crystal, space group, method, magnetic moment [μB/atom]
Zn2VN3, Cmc21, r2SCAN+rVV10, 0.00
Hf2Ir2BiAs, P-4m2, r2SCAN+rVV10, 0.00
CaGaAlSi2, P3m1, r²SCAN, 0.00
MgCu2-type BaPd2, -, r²SCAN, 0.00
LiZrTe2, P63/mmc, r²SCAN, 0.23
YbPdCd, P-62m, r²SCAN, 0.00
Ni3ZnGa2, P6/mmm, r²SCAN, 0.00
TiNbC, Cmmm, r²SCAN, 0.00
Bi2CoAlO6, R3, r2SCAN+U, 0.00
Ta3Al5C2, P-3m1, r²SCAN, 0.00
Li2O2, R-3, r²SCAN, 0.00
potassium calcium fluoride (KCaF3), R3c, GGA-PBEsol, 0.00